DFT results

Formula & Method & Remark & Result \\
\hline
non-crystalline Te₅₆Ge₂₄As₂₀ & r2SCAN+rVV10 & a learned potential made the glass & mass density ρm 5.26 g/cm3 \\
non-crystalline Se₅₄Ge₃₉Te₇ & r2SCAN with HSE06's shift & a learned potential made the glass; this method failed a lab check: Tauc gap, between like materials & calculated Tauc gap 1.174 eV \\